Simulation summary

Within PET-OMat-S+D3(BJ) (machine-learned potential), a two-dimensional (2D) nanosheet of In₂S₃ (space group R-3m) (number of layers: 3) is found to have a cleaving energy of 0.35 J/m².

Within DFT-PBEsol, Ga₂AlP₂Sb(100) (space group I-4m2) (6.1 Å thin film) (remark: doubtful: it includes the strain energy of another functional's geometry) is found to have a surface energy σ of 0.79 J/m².

A neutral Ba vacancy in Ba2ZrHfO6 (space group P4/mmm) (30-atom cell) was studied in PBE+rVV10L (remark: doubtful), where its total spin magnetic moment of the cell equals 0.495 μ_B and its largest atomic spin magnetic moment equals 0.049 μ_B.

A two-dimensional (2D) nanosheet of Si₄H (Br substitution at the outermost H sites) was studied in DFT-HSE06, where its theoretical direct band gap equals 1.972 eV.

HfSnS₂Se₂ (space group P2/m) was studied in PET-OMAD-S+D3(BJ) (machine-learned potential), where its cell volume per atom equals 22.2 Å³ per atom.

Within DFT-PBEsol, BaSeO₃(010) (space group P2₁/m) (8.5 Å thin film) is found to have an average nearest-neighbor distance of 1.898 Å, a film thickness t from the outermost nuclear positions of 7.975 Å and a shortest interatomic distance of 1.692 Å.

GaAl₂PAs₂(010) (space group Imm2) (12.0 Å thin film) was studied in HSE06@PBE, where its E_vac − E_VBM equals 5.68 eV.

A thin film exposing the (110) face of Cr₂Al (~8 Å thick) was studied in DFT-PBEsol (remark: doubtful), where its density of electronic states g(E) within roughly 0.2 eV on either side of the Fermi level equals 0.734 states/eV per atom.

ordered Cd₀.₇₅Zn₀.₂₅Te (space group Amm2) was studied in PET-OMAD-S+D3(BJ) (machine-learned potential), where its cell volume per atom equals 31.4 Å³ per atom.

ordered In₀.₆Al₀.₄P₀.₆As₀.₄(11-20) (space group R3m) (4.1 Å thin film) was studied in DFT-PBEsol, where its E_vac − E_VBM equals 5.55 eV.

Within HSE06+D3(BJ), ordered Sn₀.₅Si₀.₂₅Ge₀.₂₅O₂ (space group Immm) is found to have a theoretical band gap Eg of 3.35 eV.

A phosphorus atom occupying a sulfur lattice site (site 4 of 4) in aktashite (Cu₆Hg₃As₄S₁₂) (substitution level 1/12) was studied in DFT-r2SCAN (remark: doubtful: the moment doesn't fit the electron count, so bands are partly filled on this k-mesh), where its total spin magnetic moment of the cell equals 0.614 μ_B and its largest atomic spin magnetic moment equals 0.083 μ_B.

Within DFT-PBEsol, ordered Hf₀.₅Zr₀.₅O₂(100) (space group Pmmn) (5.4 Å thin film) is found to have an E_vac − E_VBM of 4.73 eV.

Within DFT (LDA), Ga substituting for Pb in PbZnS2 (space group P63mc) (1 in 8) is found to have a theoretical max. energy gap near EF of 0.592 eV and a theoretical highest occupied to lowest unoccupied eigenvalue gap of 0.000 eV.

Sr2AgAuP2 (space group P-6m2) was studied in DFT-PBE, where its density of electronic states g(E) within roughly 0.4 eV on either side of the Fermi level equals 0.079 states/eV per atom.

A neutral aluminum vacancy in beta-AlH₃ (supercell size: 64 atoms, chemical potential limit: Al-rich) was studied in DFT-PBEsol (remark: doubtful: it includes the strain energy of another functional's geometry), where its formation energy E_f equals 7.05 eV.

Within DFT-PBE, ordered PbZr₀.₅Hf₀.₂₅Ti₀.₂₅O₃ (space group Amm2) (remark: doubtful: it includes the strain energy of another functional's geometry) is found to have an enthalpy of formation of -2.40 eV per atom.

Within DFT-PBE, ordered Ta₀.₅Nb₁.₅VN₃(10-10) (space group P-62m) (8.7 Å thin film) is found to have a surface energy σ of 2.71 J/m².

A neutral N-on-As antisite (next to 4 In) in In2GaNAs2 (space group P3m1) (24-atom cell, from the pure elements) was studied in PET-MAD-S 1.6 (machine-learned potential), where its formation energy E_f equals 0.61 eV.

A substitutional zirconium atom in hcp Hf (space group P6₃/mmc) (substitution level 1/36) was studied in SCAN (remark: doubtful: it includes the strain energy of another functional's geometry), where its substitution energy equals 0.02 eV.

Within DFT-PBE, an arsenic atom occupying a tellurium lattice site in CaTe₂ (space group Pa-3) (substitution level 1/16) is found to have a total spin magnetic moment of the cell of 1 μ_B and a largest atomic spin magnetic moment of 0.596 μ_B.

ordered Mg₀.₅Zn₀.₅Rh₂O₄ (space group F-43m) was studied in SevenNet-l3i5 (machine-learned potential), where its cell volume per atom equals 11.6 Å³ per atom.

Within DFT-PBE, α-quartz SiO₂ (space group P3₁21) is found to have a theoretical band gap Eg of 6.75 eV. In the lab, it shows a band gap of 9.0 eV (quartz, approximate).

Within DFT (LDA), Ta₃WO₈ (space group C2/m) (remark: doubtful: it includes the strain energy of another functional's geometry) is found to have an enthalpy of formation of -2.94 eV per atom.